According to DFT-r2SCAN, rhenium diffusion by exchange with a vacancy in Ni2Si in Pnma (on Ni's site, paired with a vacancy of Ni, axes b < a < c) has a Bader charge of Re in the lowest-energy configuration of -0.35 e, a magnetic moment of Re in the lowest-energy state of 0 μ_B, a ΔV_rel (ground state) of 1.1 Å^3, a closest Re-Si contact in the lowest-energy structure of 2.41 Å and a closest Re-Ni contact in the lowest-energy structure of 2.59 Å.